Calculated properties

HISS gives C_O + H near the interface of amorphous HfO₂ on amorphous InGa₃Zn₂O₈ (1.9 Å into the amorphous InGa3Zn2O8 from interface 1) (remark: one site in one model; one charge is only metastable; the passivant doesn't stay bonded at the defect; includes a wider rearrangement of the stack; its depth differs with its charge; the same calculation in HSE06 missed its lab check) a +5/+4 CTL referenced to the VBM of amorphous InGa₃Zn₂O₈ of 5.93 eV.